crystal & space group & functional & remark & magnetic moment [μB per atom] \\
\hline
CuGeP14 & P-1 & r2SCAN meta-GGA & - & 0.00 \\
CsCuHfSe3 & P21/m & HSE06 hybrid DFT & - & 0.00 \\
Mo2CdB2 & I-4m2 & r2SCAN meta-GGA & - & 0.00 \\
MoK3O5 & P21/c & r2SCAN+U & the magnetic order is undecided & 0.11 \\
CuNiY2C2 & I4/mmm & DFT (PBEsol) & - & 0.00 \\
BaNiO2 & Pnma & r2SCAN+rVV10 & - & 0.00 \\
Sn3MgCa2Te6 & P-3m1 & HSE06+D3 & - & 0.00 \\
Hf4MgN2S4 & P2/m & r2SCAN meta-GGA & - & 0.00 \\